Calculated properties

When scheelite sodium perrhenate is calculated with DFT-PBE, the ΔE_f is -1.86 eV atom⁻¹. Experimentally, it has a formation enthalpy of -1043.5 kJ/mol, or -1.8025 eV/atom.
We ran DFT-PBEsol on ScCdInO4 (R3m) and found that its ΔE_f is -2.14 eV atom⁻¹.
When LaYIn2O6 (No. 156) is calculated with LAK, the ΔE_f is -2.78 eV atom⁻¹.
We ran DFT (LDA) on Ni2CuAg (No. 216) and found that its ΔE_f is 0.26 eV atom⁻¹.
When LiV2O4 (Fd-3m) (started as Imma) is calculated with vdW-DF, the ΔE_f is -2.58 eV atom⁻¹.
When Ba3ZrPbSnO9 (No. 38) is calculated with DFT-PBEsol (remark: doubtful: it includes the strain energy of another functional's geometry), the ΔE_f is -2.51 eV atom⁻¹.
We ran rVV10 on tin monoxide (SnO) (No. 64) and found that its ΔE_f is -1.32 eV atom⁻¹. In experiments on SnO (P4/nmm), the formation enthalpy is -286.2 kJ/mol, or -1.483 eV/atom (298 K).
When Pb2TiHfO6 (No. 107) is calculated with DFT-r2SCAN (remark: doubtful: it includes the strain energy of another functional's geometry), the ΔE_f is -2.73 eV atom⁻¹.
When PbGeSSe (No. 160) is calculated with DFT-PBE (remark: doubtful: it includes the strain energy of another functional's geometry), the ΔE_f is -0.35 eV atom⁻¹.
We ran DFT-PBE on PbSn2O3 (No. 11) and found that its ΔE_f is -1.21 eV atom⁻¹.
When Li2HN (R3m) is calculated with DFT-r2SCAN (remark: doubtful), the ΔE_f is -0.50 eV atom⁻¹. In the lab, Li2HN (cubic) shows a formation enthalpy of -221 kJ/mol (298 K).
When Co20In3B6 (Fm-3m) is calculated with DFT-PBE, the ΔE_f is -0.11 eV atom⁻¹.
We ran RPBE on WCrB8 (No. 12) (remark: doubtful: it includes the strain energy of another functional's geometry) and found that its ΔE_f is -0.18 eV atom⁻¹.
We ran MACE-MPA-0 (machine-learned potential) on La2LuAl3O9 (Cmmm) and found that its ΔE_f is -3.40 eV atom⁻¹.
We ran DFT-PBE on Sr2ZrNbO6 (No. 123) and found that its ΔE_f is -3.05 eV atom⁻¹.
When SnGeSi4 (Cm) is calculated with DFT-PBE (remark: doubtful: it includes the strain energy of another functional's geometry), the ΔE_f is 0.17 eV atom⁻¹.
When zinc-blende niobium nitride is calculated with DFT-PBE (remark: doubtful: it includes the strain energy of another functional's geometry), the ΔE_f is -0.72 eV atom⁻¹. Experimentally, NbN (phase not stated) has a formation enthalpy of -236.4 kJ/mol (298.15 K).
When Ca2FeTaO6 (No. 123) is calculated with DFT-PBE (remark: doubtful: it includes the strain energy of another functional's geometry), the ΔE_f is -2.53 eV atom⁻¹.
We ran DFT-PBE on Na2NiSn3 (No. 194) and found that its ΔE_f is -0.15 eV atom⁻¹.
When SnTi3Se8 (No. 81) is calculated with DFT-PBEsol, the ΔE_f is -0.66 eV atom⁻¹.
We ran DFT-r2SCAN on Pd3Sb (No. 82) (remark: doubtful: it includes the strain energy of another functional's geometry) and found that its ΔE_f is -0.36 eV atom⁻¹.
When InGa2PBi2 (No. 156) is calculated with DFT-PBEsol, the ΔE_f is 0.05 eV atom⁻¹.
When Nb3Mn2CoB (No. 227) is calculated with DFT-PBE, the ΔE_f is -0.15 eV atom⁻¹.
When Gd2Ir2RhAl9 (No. 63) is calculated with PBE+U, the ΔE_f is -0.84 eV atom⁻¹.